Computed values

Al2Ag4Ca (110) surface in I4/mmm / DFT-r2SCAN / r2SCAN Ead(H2O): -0.88 eV / r2SCAN Ead(NH3): -0.93 eV / r2SCAN adsorption energy difference (H2O minus NH3): 0.051 eV
RuY3 (010) surface in Pnma, slab: large / DFT-r2SCAN / r2SCAN Ead(H2O): -0.95 eV / r2SCAN Ead(NH3): -0.92 eV / r2SCAN adsorption energy difference (H2O minus NH3): -0.025 eV
beta-Zn2V2O7 in C2/m, (110) surface / DFT-r2SCAN / r2SCAN Ead(H2O): -0.84 eV / r2SCAN Ead(NH3): -0.99 eV / r2SCAN adsorption energy difference (H2O minus NH3): 0.15 eV
Al4PdNi15 (115) surface in P4/mmm / DFT-r2SCAN / r2SCAN Ead(H2O): -0.50 eV / r2SCAN Ead(NH3): -0.90 eV / r2SCAN adsorption energy difference (H2O minus NH3): 0.396 eV
Cu2LaO4 (111) surface in C2/c / DFT-r2SCAN / r2SCAN Ead(H2O): -0.93 eV / r2SCAN Ead(NH3): -1.02 eV / r2SCAN adsorption energy difference (H2O minus NH3): 0.088 eV
Ni5O8 (01-15) surface in R-3m / DFT-r2SCAN / r2SCAN Ead(H2O): -1.06 eV / r2SCAN Ead(NH3): -1.37 eV / r2SCAN adsorption energy difference (H2O minus NH3): 0.305 eV
Co2KSe3 (001) surface in P21/m / DFT-r2SCAN / r2SCAN Ead(H2O): -0.49 eV / r2SCAN Ead(NH3): -0.58 eV / r2SCAN adsorption energy difference (H2O minus NH3): 0.091 eV
SrRu2Ge2B in P4/mmm, (001) surface / DFT-r2SCAN / r2SCAN Ead(H2O): -0.83 eV / r2SCAN Ead(NH3): -0.69 eV / r2SCAN adsorption energy difference (H2O minus NH3): -0.136 eV
LaNi3PdGa in P2/m, (11-2) surface, slab: large / DFT-r2SCAN / r2SCAN Ead(H2O): -0.90 eV / r2SCAN Ead(NH3): -0.95 eV / r2SCAN adsorption energy difference (H2O minus NH3): 0.046 eV
VW4Mo4 in Fmmm, (001) surface / DFT-r2SCAN / r2SCAN Ead(H2O): -0.59 eV / r2SCAN Ead(NH3): -0.96 eV / r2SCAN adsorption energy difference (H2O minus NH3): 0.364 eV
Ni3O4 (201) surface in Cmmm / DFT-r2SCAN / r2SCAN Ead(H2O): -0.78 eV / r2SCAN Ead(NH3): -1.02 eV / r2SCAN adsorption energy difference (H2O minus NH3): 0.238 eV
RhYSi (101) surface in Pnma / DFT-r2SCAN / r2SCAN Ead(H2O): -1.00 eV / r2SCAN Ead(NH3): -1.01 eV / r2SCAN adsorption energy difference (H2O minus NH3): 0.010 eV
LaCu3Ru4O12 in Im-3, (100) surface / DFT-r2SCAN / r2SCAN Ead(H2O): -1.14 eV / r2SCAN Ead(NH3): -1.55 eV / r2SCAN adsorption energy difference (H2O minus NH3): 0.409 eV
YAgAl2 in R-3m, (0001) surface / DFT-r2SCAN / r2SCAN Ead(H2O): -1.02 eV / r2SCAN Ead(NH3): -1.25 eV / r2SCAN adsorption energy difference (H2O minus NH3): 0.227 eV
CdCu2 Laves phase (10-10) surface in P63/mmc / DFT-r2SCAN / r2SCAN Ead(H2O): -0.47 eV / r2SCAN Ead(NH3): -0.84 eV / r2SCAN adsorption energy difference (H2O minus NH3): 0.373 eV
L12 Ni3Pt in Pm-3m, (111) surface / DFT-r2SCAN / r2SCAN Ead(H2O): -0.51 eV / r2SCAN Ead(NH3): -0.90 eV / r2SCAN adsorption energy difference (H2O minus NH3): 0.398 eV